- CsAlSi (cesium aluminum silicide) (space group P63/mmc): rMGGAC (remark: doubtful) hole mass (harmonic mean over directions) 0.293 m_e
- CaCd2ZnS4 (calcium cadmium zinc sulfide) (space group R3m): DFT-LDA hole mass (harmonic mean over directions) 0.549 m_e
- NaGeP (space group P63mc): M11-L hole mass (harmonic mean over directions) 0.451 m_e
- SrCaAuSb (strontium calcium gold antimonide) (space group F-43m): r2SCAN+rVV10 hole mass (harmonic mean over directions) 0.114 m_e
- Rb2GeF2Cl4 (space group I4/mmm): GGA-PBEsol (remark: doubtful) hole mass (harmonic mean over directions) 1.352 m_e
- ZrSn2SiO8 (space group Cmm2): GGA-PBEsol hole mass (harmonic mean over directions) 1.670 m_e, shear modulus (Hill average) 106.1 GPa, Young's modulus (Hill average) 273.5 GPa, Poisson's ratio (Hill average) 0.289, longitudinal speed of sound in a polycrystal 7.716 km/s
- ordered Mg0.8Cd0.2Se (space group R3m): TM hole mass (harmonic mean over directions) 0.509 m_e
- CaSn2Te3 (space group P-3m1): TM hole mass (harmonic mean over directions) 0.128 m_e
- LaGe2TaO8 (space group I-4): r2SCAN+D3(BJ)-ATM hole mass (harmonic mean over directions) 1.386 m_e
- ordered Cd0.75Mg0.25S0.25Te0.75 (space group P3m1): DFT-LDA hole mass (harmonic mean over directions) 0.217 m_e
- BaSr2Sc4O9 (barium strontium scandium oxide) (space group R-3m): TM hole mass (harmonic mean over directions) 1.297 m_e
- POBr (space group P4/nmm): DFT-LDA hole mass (harmonic mean over directions) 0.540 m_e